DFT results

Q: What does GGA-PBEsol give for PtNi2Ga (space group I-4m2, #119) (remark: without LO-TO splitting)?
A: The highest zone-center phonon frequency is 245 cm-1.

Task: estimate the GGA-PBEsol result for Rh2In5 (space group C2/m, #12) (remark: without LO-TO splitting).
Answer: highest zone-center phonon frequency 216 cm-1

Q: What does PET-MAD-S 1.6 (machine-learned potential) give for Ti4WRu3 (space group P4/mmm) (remark: without LO-TO splitting)?
A: The highest zone-center phonon frequency is 352 cm-1.

Q: What does optB88-vdW give for TaPd2 (space group I4/mmm, #139) (remark: without LO-TO splitting)?
A: The highest zone-center phonon frequency is 215 cm-1.